First-principles data

amorphous SiO₂ surface bearing 4.1 OH per square nanometer, etch step (*O)2SiF2 + H(g) → (*O)SiHF2 + *O• (H• breaking the Si-O back bond, from the Si side; once the site has reacted with 1 HF), at a site with one Si that starts bonded to F at 1.57, F at 1.58, O at 1.60 and O at 1.61 Å, whose 1.61 Å bond breaks, 1.45 nm² cell by transition-state theory on rev-vdW-DF2//r2SCAN+rVV10 (remark: r2SCAN+rVV10 missed its lab check on barriers; a lower path may exist; one patch of a glass that a learned potential made; one site of one small amorphous model; semilocal DFT tends to lower or remove radicals' barriers; the saddle may be that of another motion; the surface is metastable, as it has a lower form) → log10 of the rate of crossing the barrier in s⁻¹ (from the gas at 1 Torr, per free site, 25 °C) -26.8, log10 of the rate of crossing the barrier in s⁻¹ (from the gas at 1 Torr, per free site, 250 °C) -13.1, log10 of the rate of crossing the barrier in s⁻¹ (from the gas at 1 Torr, per free site, 600 °C) -5.9
Ge(110) covered by 1 ML H (one per top Ge atom), etch step Br2(g) → Br (held as an anion, near the surface but with no covalent bond to it) + Br (on the site's own Ge and its neighbour Ge), with the surface's Ge-Ge (the named bond) parted (the first reaction of Br2 near the Ge-Ge chain bond of (*Ge)(*GeH)2GeBr), 1.36 nm² cell by transition-state theory on rev-vdW-DF2//r2SCAN+rVV10 (remark: r2SCAN+rVV10 missed its lab check on barriers; a lower path may exist; another bond may react more easily) → log10 of the rate of crossing the barrier in s⁻¹ (from the gas at 1 Torr, per free site, 25 °C) -3.5, log10 of the rate of crossing the barrier in s⁻¹ (from the gas at 1 Torr, per free site, 250 °C) -1.1, log10 of the rate of crossing the barrier in s⁻¹ (from the gas at 1 Torr, per free site, 600 °C) 0.2, log10 of the rate constant of crossing the barrier in s⁻¹ (from the adsorbed state, 25 °C) 0.9, log10 of the rate constant of crossing the barrier in s⁻¹ (from the adsorbed state, 250 °C) 5.9, log10 of the rate constant of crossing the barrier in s⁻¹ (from the adsorbed state, 600 °C) 8.5
GaN(0001) with adsorbed H, reaction N2H4(g) + H* → N2H3* + H2(g) (exchange with a surface group; the molecule's H atom bonds to the surface group's H atom, and the rest of the molecule stays on the surface) at a surface Ga atom, H on three top atoms in four, 1.05 nm² cell by transition-state theory on rev-vdW-DF2//r2SCAN+rVV10 (remark: not checked against measurements) → log10 of the rate of crossing the barrier in s⁻¹ (from the gas at 1 Torr, per free site, 700 °C) 3.7, log10 of the rate of crossing the barrier in s⁻¹ (from the gas at 1 Torr, per free site, 900 °C) 3.4, log10 of the rate of crossing the barrier in s⁻¹ (from the gas at 1 Torr, per free site, 1100 °C) 3.2, log10 of the rate constant of crossing the barrier in s⁻¹ (from an intermediate, 700 °C) 5.9, log10 of the rate constant of crossing the barrier in s⁻¹ (from an intermediate, 900 °C) 7.2, log10 of the rate constant of crossing the barrier in s⁻¹ (from an intermediate, 1100 °C) 8.1
LaF₃ (0001), ligand transfer F* + NbCl5 → Cl* + NbFCl4, which hands Cl to a top La atom (originally bonded to 9 F), 1.33 nm² cell by transition-state theory on RPBE//r2SCAN+rVV10 (remark: r2SCAN+rVV10 missed its lab check on barriers; a higher saddle may lie on the way; a lower path may exist) → log10 of the rate of crossing the barrier in s⁻¹ (from the gas at 1 Torr, per free site, 350 °C) -10.4
Si(110) covered by 1 ML F (one per top Si atom), etch step (*Si)SiF3 + Br(g) → *Si• + SiBrF3(g) (Br• breaking the last Si-Si back bond; once the site has reacted with 2 F2), 1.25 nm² cell by transition-state theory on HSE06-D3(BJ)//r2SCAN+rVV10 with a ωB97M-V cluster correction (remark: r2SCAN+rVV10 missed its lab check on barriers; a lower path may exist; semilocal DFT tends to lower or remove radicals' barriers; without the halogen atom's spin-orbit coupling) → log10 of the rate of crossing the barrier in s⁻¹ (from the gas at 1 Torr, per free site, 25 °C) -5.8, log10 of the rate of crossing the barrier in s⁻¹ (from the gas at 1 Torr, per free site, 250 °C) -1.5, log10 of the rate of crossing the barrier in s⁻¹ (from the gas at 1 Torr, per free site, 600 °C) 0.8
clean GaAs(110), strained by −3.0% in its plane, reaction PH3(g) → PH2* + H* (dissociative adsorption; PH2 goes to the Ga atom and H to the As atom) at two bonded surface atoms (bare Ga and bare As), 1.27 nm² cell by transition-state theory on HSE06-D3(BJ)//r2SCAN+rVV10 (remark: r2SCAN+rVV10 missed its lab check on barriers) → log10 of the rate of crossing the barrier in s⁻¹ (from the gas at 1 Torr, per free site, 400 °C) -2.1, log10 of the rate of crossing the barrier in s⁻¹ (from the gas at 1 Torr, per free site, 550 °C) -1.2, log10 of the rate of crossing the barrier in s⁻¹ (from the gas at 1 Torr, per free site, 700 °C) -0.5, log10 of the rate constant of crossing the barrier in s⁻¹ (from the adsorbed state, 400 °C) 1.8, log10 of the rate constant of crossing the barrier in s⁻¹ (from the adsorbed state, 550 °C) 3.7, log10 of the rate constant of crossing the barrier in s⁻¹ (from the adsorbed state, 700 °C) 5.1
Si₀.₅Ge₀.₅(100)-(2×1):F (one F per dimer atom), etch step (*Ge)(*Si)(*SiF)GeF + HF(g) → (*Si)(*SiF)GeF2 + *GeH (HF breaking the Ge-Ge back bond), at the Ge that starts bonded to F at 1.75, Si at 2.40, Si at 2.47 and Ge at 2.43 Å, whose 2.43 Å bond breaks, 1.22 nm² cell by transition-state theory on RPBE//r2SCAN+rVV10 (remark: r2SCAN+rVV10 missed its lab check on barriers; one random arrangement of the alloy) → log10 of the rate of crossing the barrier in s⁻¹ (from the gas at 1 Torr, per free site, 25 °C) -23.2, log10 of the rate of crossing the barrier in s⁻¹ (from the gas at 1 Torr, per free site, 250 °C) -12.0, log10 of the rate of crossing the barrier in s⁻¹ (from the gas at 1 Torr, per free site, 600 °C) -5.9
bare rutile TiO2(110), ligand transfer O* + SiF4 → O-SiF3* + F*, which hands F to a top Ti atom (originally bonded to 5 O), 1.15 nm² cell by transition-state theory on r2SCAN+rVV10 (remark: not checked against measurements; sensitive to the slab's thickness) → log10 of the rate of crossing the barrier in s⁻¹ (from the gas at 1 Torr, per free site, 150 °C) 4.5, log10 of the rate of crossing the barrier in s⁻¹ (from the gas at 1 Torr, per free site, 250 °C) 3.9, log10 of the rate of crossing the barrier in s⁻¹ (from the gas at 1 Torr, per free site, 350 °C) 3.5, log10 of the rate constant of crossing the barrier in s⁻¹ (from the adsorbed state, 150 °C) 7.6, log10 of the rate constant of crossing the barrier in s⁻¹ (from the adsorbed state, 250 °C) 8.4, log10 of the rate constant of crossing the barrier in s⁻¹ (from the adsorbed state, 350 °C) 9.0
bare Co(0001), reaction H2O → OH* + H* (dissociative adsorption), 0.84 nm² cell by transition-state theory on rev-vdW-DF2//r2SCAN+rVV10 (remark: r2SCAN+rVV10 missed its lab check on barriers) → log10 of the rate of crossing the barrier in s⁻¹ (from the gas at 1 Torr, per free site, 100 °C) -2.3, log10 of the rate of crossing the barrier in s⁻¹ (from the gas at 1 Torr, per free site, 200 °C) -1.2, log10 of the rate of crossing the barrier in s⁻¹ (from the gas at 1 Torr, per free site, 300 °C) -0.5, log10 of the rate of crossing the barrier in s⁻¹ (from the gas at 1 Torr, per free site, 400 °C) 0.1, log10 of the rate constant of crossing the barrier in s⁻¹ (from the adsorbed state, 100 °C) 2.4, log10 of the rate constant of crossing the barrier in s⁻¹ (from the adsorbed state, 200 °C) 4.5
β-Si3N4(0001) with 6.0 NH2 and 6.0 NH per nm², etch step (*N)2(*NH)SiCl + H2O(g) → (*N)2(*NH)Si(OH) + HCl(g) (H2O replacing Cl), 1.50 nm² cell by transition-state theory on HSE06-D3(BJ)//r2SCAN+rVV10 with a CCSD(T) cluster correction (remark: r2SCAN+rVV10 missed its lab check on barriers; the saddle may be that of another motion) → log10 of the rate of crossing the barrier in s⁻¹ (from the gas at 1 Torr, per free site, 25 °C) -23.3, log10 of the rate of crossing the barrier in s⁻¹ (from the gas at 1 Torr, per free site, 250 °C) -11.8, log10 of the rate of crossing the barrier in s⁻¹ (from the gas at 1 Torr, per free site, 600 °C) -5.5, log10 of the rate constant of crossing the barrier in s⁻¹ (from the adsorbed state, 25 °C) -19.1, log10 of the rate constant of crossing the barrier in s⁻¹ (from the adsorbed state, 250 °C) -5.3, log10 of the rate constant of crossing the barrier in s⁻¹ (from the adsorbed state, 600 °C) 2.1
hydroxylated m-HfO₂(-111) with 2.3 terminal and 2.3 bridging OH groups per nm², reaction O-H* + InMe3 → O-InMe2* + CH4 (first ligand exchange), 1.31 nm² cell by transition-state theory on ωB97M-V//r2SCAN+rVV10 (remark: r2SCAN+rVV10 missed its lab check on barriers) → log10 of the rate of crossing the barrier in s⁻¹ (from the gas at 1 Torr, per free site, 300 °C) 3.8, log10 of the rate of crossing the barrier in s⁻¹ (from the gas at 1 Torr, per free site, 400 °C) 3.1, log10 of the rate constant of crossing the barrier in s⁻¹ (from the adsorbed state, 100 °C) 3.0, log10 of the rate constant of crossing the barrier in s⁻¹ (from the adsorbed state, 200 °C) 5.1, log10 of the rate constant of crossing the barrier in s⁻¹ (from the adsorbed state, 300 °C) 6.6, log10 of the rate constant of crossing the barrier in s⁻¹ (from the adsorbed state, 400 °C) 7.6
bare ZrN(100), etch step CHF3(g) → CHF2 (on 2 Zr) + F (on 1 Zr) (CHF3 breaking its C-F bond), 1.36 nm² cell by transition-state theory on r2SCAN+rVV10 (remark: not checked against measurements; its electronic state is in doubt) → log10 of the rate of crossing the barrier in s⁻¹ (from the gas at 1 Torr, per free site, 25 °C) -0.3, log10 of the rate of crossing the barrier in s⁻¹ (from the gas at 1 Torr, per free site, 250 °C) 1.0, log10 of the rate of crossing the barrier in s⁻¹ (from the gas at 1 Torr, per free site, 600 °C) 1.9, log10 of the rate constant of crossing the barrier in s⁻¹ (from the adsorbed state, 25 °C) 3.1, log10 of the rate constant of crossing the barrier in s⁻¹ (from the adsorbed state, 250 °C) 7.4, log10 of the rate constant of crossing the barrier in s⁻¹ (from the adsorbed state, 600 °C) 9.9
clean Ag(111), reaction ZnEt2 → ZnEt* + Et* (dissociative adsorption), 1.15 nm² cell by transition-state theory on rev-vdW-DF2//r2SCAN+rVV10 (remark: r2SCAN+rVV10 missed its lab check on barriers) → log10 of the rate of crossing the barrier in s⁻¹ (from the gas at 1 Torr, per free site, 200 °C) 4.1, log10 of the rate of crossing the barrier in s⁻¹ (from the gas at 1 Torr, per free site, 300 °C) 3.5, log10 of the rate of crossing the barrier in s⁻¹ (from the gas at 1 Torr, per free site, 400 °C) 3.2, log10 of the rate constant of crossing the barrier in s⁻¹ (from the adsorbed state, 100 °C) 8.3, log10 of the rate constant of crossing the barrier in s⁻¹ (from the adsorbed state, 200 °C) 9.2, log10 of the rate constant of crossing the barrier in s⁻¹ (from the adsorbed state, 300 °C) 9.8
diamond(100)-(2×1) surface whose dimer atoms each carry one H, etch step H(g) → H (on its neighbour C), with the surface's C-C parted (the first reaction of H• near the C-C back bond of (*C)2(*CH)CH), 1.01 nm² cell by transition-state theory on HSE06-D3(BJ)//r2SCAN+rVV10 (remark: this method missed its lab check on barriers; another bond may react more easily; semilocal DFT tends to lower or remove radicals' barriers) → log10 of the rate of crossing the barrier in s⁻¹ (from the gas at 1 Torr, per free site, 25 °C) -23.3, log10 of the rate of crossing the barrier in s⁻¹ (from the gas at 1 Torr, per free site, 250 °C) -11.3, log10 of the rate of crossing the barrier in s⁻¹ (from the gas at 1 Torr, per free site, 600 °C) -4.9
adsorbate-free bixbyite Y₂O₃(111), etch step CH3F(g) → CH3 (on 1 O) + F (on 3 Y) (CH3F breaking its C-F bond), 1.94 nm² cell by transition-state theory on rev-vdW-DF2//r2SCAN+rVV10 (remark: not checked against measurements) → log10 of the rate of crossing the barrier in s⁻¹ (from the gas at 1 Torr, per free site, 250 °C) -4.0, log10 of the rate of crossing the barrier in s⁻¹ (from the gas at 1 Torr, per free site, 600 °C) -1.1, log10 of the rate constant of crossing the barrier in s⁻¹ (from the adsorbed state, 25 °C) -9.7, log10 of the rate constant of crossing the barrier in s⁻¹ (from the adsorbed state, 250 °C) -0.3, log10 of the rate constant of crossing the barrier in s⁻¹ (from the adsorbed state, 600 °C) 4.8